Simulation summary

NiAgLi2F6 (P1, #1) by r²SCAN+U => volume 11 Å³ per atom
Np2ScRb3S6 (C2/m, #12) by r²SCAN+rVV10 => volume 27 Å³ per atom
Al3Ir (P6_3/mmc, #194) by DFT-r2SCAN => volume 15 Å³ per atom
CuRb2Cs3Sb2 (R-3m, #166) by r²SCAN+rVV10 => volume 42 Å³ per atom